Al in place of one Rh atom 0.2 Å below the Al/Rh-terminated RhAl(110) surface by rev-vdW-DF2 (remark: this method missed its lab check on pure metals) -> E_sub (Al replacing Rh, solid Al and Rh as references) 0.99 eV
Ti in place of one Cu atom 1.0 Å below the Al-terminated θ-CuAl2(001) surface by r2SCAN+rVV10 on rescaled rev-vdW-DF2 geometries (remark: the same calculation in rev-vdW-DF2 missed its lab check on pure metals) -> E_sub (Ti replacing Cu, solid Ti and Cu as references) 0.71 eV, segregation energy E_seg with respect to the same type of site at a depth of 3.5 Å (negative if this site is favoured) -0.82 eV
Al substituting for one Ti atom 1.3 Å beneath the Si-terminated (021) surface of C49-TiSi2, axes a < c < b, Al relaxes off the site by BEEF-vdW on rescaled rev-vdW-DF2 geometries (remark: the same calculation in rev-vdW-DF2 missed its lab check on pure metals; the real surface would probably be partly covered by its own adatoms) -> E_sub (Al replacing Ti, solid Al and Ti as references) 2.28 eV
F_Si in tetragonal MoSi2(110) (Mo/Si termination, site depth 4.5 Å) by r2SCAN+rVV10 on rescaled rev-vdW-DF2 geometries (remark: the same calculation in rev-vdW-DF2 missed its lab check on pure metals) -> substitution energy of F for Si (F referenced to gas-phase HF minus ½ H2, Si to solid Si) 3.46 eV
single Ru-for-Si substitution in the terminating Si plane of TaSi2(10-12), Ru relaxes off the site by BEEF-vdW on rescaled rev-vdW-DF2 geometries (remark: the same calculation in rev-vdW-DF2 missed its lab check on pure metals) -> E_sub (Ru replacing Si, solid Ru and Si as references) 1.69 eV, segregation energy E_seg with respect to the same type of site at a depth of 4.2 Å (negative if this site is favoured) 0.06 eV
In_Al defect 4.7 Å below the Al(111) surface by rev-vdW-DF2 (remark: this method missed its lab check on pure metals) -> formation energy of substitutional In at the Al site relative to InH3(g) − 3/2 H2(g) and Al(s) -1.41 eV
Cu in place of one Rh atom 4.5 Å below the stepped Rh(211) surface by rev-vdW-DF2 (remark: this method missed its lab check on pure metals) -> E_sub (Cu replacing Rh, solid Cu and Rh as references) 0.42 eV
Si-terminated IrSi(011) surface with one Si atom at 2.7 Å depth replaced by Ru, axes b < a < c by RPBE on rescaled rev-vdW-DF2 geometries (remark: the same calculation in rev-vdW-DF2 missed its lab check on pure metals; a whole plane shifted sideways, so it may depend on the slab's size) -> E_sub (Ru replacing Si, solid Ru and Si as references) 3.34 eV